First-principles data

MoSi2-type Zr2Pd (space group I4/mmm), (001) surface; r2SCAN meta-GGA; γ_surf 1.67 J/m²
A15 Mo3Os (space group Pm-3n), (100) surface; r2SCAN meta-GGA; γ_surf 3.09 J/m²
MgCdAs4 (space group F222), (311) surface; r2SCAN meta-GGA (remark: may be polar); γ_surf 0.59 J/m²
Ag₂Li₄Mg₂Na₃SrTe₈(0 0 1) slab (space group Pm); r2SCAN meta-GGA; γ_surf 0.22 J/m²